Calculated properties

According to optB88-vdW//rev-vdW-DF2, the decomposition of chemisorbed or physisorbed CH3CCH2 to surface-bound CH3CCH and H on Co/Si-terminated CoSi(100) (remark: the same calculation in rev-vdW-DF2 missed its lab check) has an activation barrier from the adsorbed reactant of 1.23 eV.
At the r²SCAN on HSE06 geometries level, the O self-interstitial adjacent to the O self-interstitial in baddeleyite (zirconium(IV) oxide) (charge +1, spin 1/2, about C1 symmetry, nucleus: O with 3 Zr at 2.07 to 2.15 Å and 1 O at 2.24 Å, 2.24 Å from the atom with the most spin) shows a quadrupole coupling eQVzz/h of ¹⁷O of -1.71 MHz and a net spin on the atom (in its Voronoi cell) of 0.168 electrons.